At the LAK on r²SCAN geometries level, an O atom (neighbours Ga at 1.91 Å (which has 5 O), Zn at 1.94 Å (3 O), In at 2.12 Å (5 O); 2.93 Å from the defect) at an O vacancy (charge +1; the missing O was bonded to 1 In, 1 Ga and 2 Zn; nearest metals Ga at 1.6 Å, In at 2.1 Å, Zn at 2.5 Å, Zn at 2.5 Å and Zn at 3.7 Å) in non-crystalline InGaZnO₄ formed by cooling at 3 kelvin per picosecond (remark: not checked against measurements; a learned potential made the glass; this form is never the stable one in HSE06) shows a ¹⁷O Fermi contact term of -45.7 MHz, a principal value of A(¹⁷O) with the smallest magnitude of -33.2 MHz, an intermediate-magnitude principal value of the ¹⁷O hyperfine tensor of -33.4 MHz and a largest-magnitude principal value of the ¹⁷O hyperfine tensor of -70.4 MHz.